DFT results

(2×2)-O_hcp/Ru(0001) at θ_O = 0.25, surface Ru atom (bonded to H and 9 Ru, and to Se of the adsorbate; 1.1 Å below the adsorbate-free surface's top heavy atom) beside reacted H2Se (split into HSe (on Ru) and H (on Ru)), 0.99 nm⁻² coverage / RPBE ΔSCF on r2SCAN+rVV10 geometries (remark: its lab check passed, but had no case like this; other products may be lower) / Fermi-referenced Ru 3d5/2 XPS binding energy calibrated to a single measured peak 279.68 eV / Ru 3d5/2 relative binding energy (substrate line set to zero) -0.32 eV